Task: estimate the r²SCAN result for Ca₂LaYAg₂Te₆ (C2/m).
Answer: mean nearest-neighbour (NN) distance of lanthanum for a coordination number of 10 3.414 Å and mean nearest-neighbour (NN) distance of yttrium for a coordination number of 10 3.338 Å